Computed values

intermetallic Co₃PtCu (No. 160), at p = 2.5 GPa / r²SCAN / volumetric change: -1.192 %
FePt3Pd12 (P4/mmm), at 10 GPa / GGA-PBEsol / volumetric change: -4.018 %
CAl₄Cl₆O (No. 160), at p = 0.5 GPa / HSE06+D3 / volumetric change: -4.619 %
rubidium platinum arsenide Rb₄PtAs₂ (No. 166), at p = 3 GPa / r²SCAN / volumetric change: -12.96 %